According to r2SCAN, NaBa3Eu3Si6O20 [Ama2] has an elastic constant C11 of 176 GPa, an elastic constant C12 of 69.4 GPa, an elastic constant C13 of 53.2 GPa, an elastic constant C22 of 145 GPa, an elastic constant C23 of 56.5 GPa and an elastic constant C33 of 145 GPa.